Calculated properties

* CaF2-type nickel disilicide: revTPSS density 4.92 g/cm³, states at Fermi level 0.30 per eV per atom [experiment: density 4.859 g/cm³ (C1, X-ray)]
* TaSn [P213]: r2SCAN meta-GGA density 12.51 g/cm³, energy above competing phases 109 meV/atom, cohesive energy 5.56 eV/atom, states at Fermi level 0.34 per eV per atom